Li₂Sn₅ in P4/mbm, r2SCAN-relaxed structure
functional: DFT (PBEsol)
ballistic conductance per area (across the (001) plane): 0.698 ×10¹⁵ S/m²
ballistic conductance per area (across the (100) plane): 0.741 ×10¹⁵ S/m²
ballistic conductance per area (across the (110) plane): 0.679 ×10¹⁵ S/m²
ballistic conductance per area (across the (101) plane): 0.724 ×10¹⁵ S/m²
ballistic conductance per area (across the (111) plane): 0.749 ×10¹⁵ S/m²

WPt2 in Immm
functional: DFT (r2SCAN)
remark: not checked against measurements
ballistic conductance per area (across the (111) plane): 1.03 ×10¹⁵ S/m²
ballistic conductance per area (mean over all planes): 0.846 ×10¹⁵ S/m²

hexagonal Laves phase YOs₂
functional: DFT (r2SCAN)
remark: not checked against measurements; the lattice has imaginary phonons at 295 K in one or more functionals
ballistic conductance per area (across the (0001) plane): 0.803 ×10¹⁵ S/m²
ballistic conductance per area (across the (10-10) plane): 0.602 ×10¹⁵ S/m²
ballistic conductance per area (across the (11-20) plane): 0.612 ×10¹⁵ S/m²
ballistic conductance per area (across the (10-11) plane): 0.701 ×10¹⁵ S/m²
ballistic conductance per area (mean over all planes): 0.715 ×10¹⁵ S/m²

LuCu₂ in Imma
functional: hybrid DFT (HSE06)
remark: not checked against measurements
ballistic conductance per area (across the (001) plane): 0.550 ×10¹⁵ S/m²
ballistic conductance per area (across the (100) plane): 0.795 ×10¹⁵ S/m²
ballistic conductance per area (across the (010) plane): 0.548 ×10¹⁵ S/m²
ballistic conductance per area (across the (110) plane): 0.780 ×10¹⁵ S/m²
ballistic conductance per area (across the (101) plane): 0.739 ×10¹⁵ S/m²
ballistic conductance per area (across the (011) plane): 0.554 ×10¹⁵ S/m²

ReCoB in Pnma
functional: LAK
remark: not checked against measurements; the lattice has imaginary phonons at 295 K in one or more functionals
ballistic conductance per area (across the (111) plane): 0.638 ×10¹⁵ S/m²
ballistic conductance per area (mean over all planes): 0.544 ×10¹⁵ S/m²